Calculated properties

Q: What does PBEsol+D3(BJ) give for the point defect V(In)× (site 2 of 2) in ordered In0.4Ga0.2Al0.4P [Cm] (30 atoms/cell) (remark: doubtful)?
A: The total magnetic moment per cell is 0.939 μB.

Q: What does LDA give for the MoAlSi (0001) surface [P3212] (film thickness 6.6 Å)?
A: The electronic density of states near the Fermi level (within about 0.2 eV) is 0.813 states/eV per atom.

Q: What does HSEsol give for the (110) surface plane of sodium lanthanum oxide (NaLaO2) [I41/amd] (film thickness 10.2 Å)?
A: The calculated energy gap is 3.07 eV.

Q: What does PET-MAD-S 1.6 (machine-learned potential) give for the wurtzite magnesium telluride (10-10) surface (film thickness 15.8 Å)?
A: The surface energy γ is 0.34 J/m2.

Q: What does PBE give for the point defect O(i)× in AuIn2 [P4/nmm] (24-site supercell, μ_In at the In-rich limit)?
A: The E_f is -1.72 eV.

Task: estimate the PBE+D3(BJ) result for a sheet of HfSbCl [P3m1] (1 layer).
Answer: cleavage energy 0.41 J/m2

Task: estimate the PBEsol result for the orthorhombic strontium hydride (001) surface (film thickness 14.4 Å).
Answer: ionization potential 4.19 eV

Q: What does BLYP give for the point defect Li(Mg) (site 1 of 3) in Mg7Ti [P-6m2] (1 out of 21)?
A: The electronic density of states near the Fermi level (within about 0.4 eV) is 0.704 states/eV per atom, the spin polarisation of the electronic states near the Fermi level is 13.94 % and the maximum local spin moment is 1.438 μB.

Q: What does RPBE give for a (10-10) film of diniobium carbide (Nb2C) (t ≈ 8 Å, outermost Nb atoms replaced with V)?
A: The E_vac − E_F is 3.27 eV.

Q: What does PBE give for a neutral N interstitial in fcc Ir [Fm-3m] (27-atom cell)?
A: The electronic density of states near the Fermi level (within about 0.4 eV) is 0.892 states/eV per atom.

Task: estimate the PBE result for the Ti4NbN5 (001) surface [Immm] (film thickness 22.8 Å).
Answer: average distance from each atom to its closest neighbor 2.091 Å, slab thickness d between the centres of the outermost atoms 21.19 Å and shortest interatomic contact 1.964 Å

Task: estimate the PBEsol result for NiZnSn8 [C222].
Answer: electronic density of states near the Fermi level (within about 0.2 eV) 0.491 states/eV per atom

Task: estimate the PBEsol result for the point defect V(Ge)× in ordered Ge0.5Si0.5O2 [P-421m] (24 atoms/cell) (remark: doubtful: the moment doesn't fit the electron count, so bands are partly filled on this k-mesh).
Answer: total magnetic moment per cell 3.655 μB and maximum local spin moment 0.467 μB

Task: estimate the LDA result for the (001) surface of LiCoAs [P4/nmm] (12.1 Å film).
Answer: electronic density of states near the Fermi level (within about 0.2 eV) 0.856 states/eV per atom

Task: estimate the BLYP result for the point defect Co(Ni)× in IrCo2NiAl4 [Pmm2] (32-atom supercell, referenced to the pure elements) (remark: doubtful: it includes the strain energy of another functional's geometry).
Answer: E_f 0.05 eV

Task: estimate the PBE+D3(BJ) result for ordered Ga0.5Al0.5Sb [P3m1].
Answer: calculated energy separation between the highest filled and lowest empty states 0.091 eV